Calculated properties

intermetallic Ag2NiSn (Fm-3m) | DFT-LDA | formation energy from the elements 0.20 eV per atom
intermetallic Fe2CoNi (P4/mmm) | DFT (PBEsol) | formation energy from the elements 0.01 eV per atom
γ-TiAl (P4/mmm) | r2SCAN meta-GGA | elastic stiffness coefficient c13 89.12 GPa | elastic stiffness coefficient c33 184.0 GPa | elastic stiffness coefficient c44 124.2 GPa | Voigt-Reuss-Hill Poisson ratio ν_VRH 0.237 | polycrystalline longitudinal sound velocity 7.624 km/s | aggregate shear-wave velocity V_S 4.476 km/s; vs experimental value: TiAl (γ, P4/mmm): Poisson's ratio 0.238
HfZrO4 (hafnium zirconium oxide) (Pc) | DFT (PBE) | effective mass of electrons 2.01 m0